{"formula": "BaCu2O2", "sg": "I41/amd", "xc": "r2SCAN", "largest principal effective mass of holes [m_0]": 4.26, "energy separation between the highest and second-highest valence bands at the VBM k-point [eV]": 0.15, "average effective mass of the heavier carrier [m_0]": 1.62}
{"formula": "K3CoO4", "sg": "I-43m, no. 217", "xc": "r2SCAN+U", "computed direct band gap [eV]": 1.73}